DFT results

formula & case & method & remark & result \\
\hline
clean Ta(110) & surface Ta atom (bonded to 10 Ta, and to N of the adsorbate; 0.3 Å above the adsorbate-free surface's top heavy atom; one of 2 alike) beside reacted SiH(NMe2)3 (split into C6H18N3Si (on Ta) and H (on Ta)), adsorbed at an areal density of 0.81/nm² & r2SCAN ΔSCF on r2SCAN+rVV10 geometries & its lab check passed, but had no case like this; other products may be lower & binding energy of the Ta 4f7/2 photoemission line (zero at the Fermi level, calibrated using one measured line) 22.24 eV; Ta 4f7/2 binding energy shift relative to the substrate peak 0.68 eV; initial-state component of the Ta 4f7/2 binding energy shift with respect to the substrate line 0.75 eV; relaxation contribution to the Ta 4f7/2 chemical shift with respect to the substrate peak -0.07 eV \\
bare cubic TaN(100), distorted & surface Ta atom (bonded to 5 N, and to C of the adsorbate; 0.6 Å below the adsorbate-free surface's top heavy atom; one of 3 alike) beside intact adsorbed hexafluorobutadiene, coverage 0.65 per nm² & r2SCAN ΔSCF on r2SCAN+rVV10 geometries & its lab check passed, but had no case like this; the thin slab distorts; the surface is metastable, as it has a lower form; the slab is probably too thin, so it may be 0.4 eV off; its calibration, in a metal, may not carry over; at best metastable, as a reacted form is lower & binding energy of the Ta 4f7/2 photoemission line (zero at the Fermi level, calibrated using one measured line) 23.75 eV \\